{"compound": "(110)-oriented MnP-type PtGe surface", "space_group": "Pnma, no. 62", "system": "6.2 Å thick film", "method": "HSE06", "work function [eV]": 4.78}
{"compound": "ScAuAg", "space_group": "P4/nmm", "system": "(100) surface, 8.8 Å film", "method": "PBEsol", "work function [eV]": 3.91}
{"compound": "Ir2Rh", "space_group": "I4/mmm", "system": "(100) surface, 4.0 Å film", "method": "LDA", "work function [eV]": 4.52}
{"compound": "Pt4AgCu5", "system": "thin (101)-oriented layer, ~8 Å slab cut parallel to {501} of the tetragonal parent structure, with Co occupying the outermost Cu sites", "method": "r2SCAN", "work function [eV]": 4.83}
{"compound": "Au2CuSn4", "space_group": "C2/m", "system": "(001) surface, 5.9 Å film", "method": "PBEsol", "remark": "doubtful", "work function [eV]": 4.26}
{"compound": "(100)-oriented SrFeCoSi2 surface", "space_group": "I-4m2, no. 119", "system": "7.9 Å thick film", "method": "PBEsol", "work function [eV]": 3.98}
{"compound": "Nb5Al", "space_group": "Cmmm", "system": "(010) surface, 6.8 Å film", "method": "LDA", "work function [eV]": 4.49}
{"compound": "(100)-oriented TaNbWMo3 surface", "space_group": "P2_1/m, no. 11", "system": "13.5 Å thick film", "method": "r2SCAN+SOC", "work function [eV]": 4.57}
{"compound": "V3Ru2Fe2", "system": "(0001) film, about 12 Å thick (on the ordered crystal's own axes), with Cu for the outermost Fe", "method": "GAM", "remark": "doubtful", "work function [eV]": 4.14}
{"compound": "(11-20)-oriented HgSnBi2 surface", "space_group": "R-3m, no. 166", "system": "8.8 Å thick film", "method": "r2SCAN", "work function [eV]": 4.29}
{"compound": "(110)-oriented Ti5MnRh4 surface", "space_group": "P4/mmm, no. 123", "system": "4.2 Å thick film", "method": "PBEsol", "work function [eV]": 4.30}
{"compound": "(100)-oriented Sc2In2GaN5 surface", "space_group": "C2/m, no. 12", "system": "13.8 Å thick film", "method": "r2SCAN+rVV10", "work function [eV]": 5.33}
{"compound": "(10-10)-oriented Li2IrSi3 surface", "space_group": "P6_3/mmc, no. 194", "system": "12.9 Å thick film", "method": "r2SCAN", "work function [eV]": 3.76}
{"compound": "TaW2Mo", "space_group": "P4mm", "system": "(110) surface, 6.7 Å film", "method": "HSE06", "work function [eV]": 4.82}
{"compound": "(10-10)-oriented CoGa2Al6 surface", "space_group": "P-62m, no. 189", "system": "5.9 Å thick film", "method": "r2SCAN+rVV10", "work function [eV]": 4.47}
{"compound": "TaGeSb", "system": "thin (100)-oriented layer, ca. 7 Å thick, in the ordered crystal's own setting, outermost Ta sites occupied by V", "method": "r2SCAN", "work function [eV]": 4.40}